r2SCAN on HSE06 geometries predicts that a Si–vacancy defect pair (Si(B)–Va(N)) in h-BN (at the measured lattice, charge -1, spin 1/2, about C2 symmetry, nucleus: B with 3 N at 1.42 to 1.44 Å, 2.68 Å from the atom with the most spin, mean of 2 alike) has a quadrupole coupling eQVzz/h of ¹¹B of 3.78 MHz and a net spin on the atom (in its Voronoi cell) of 0.014 electrons.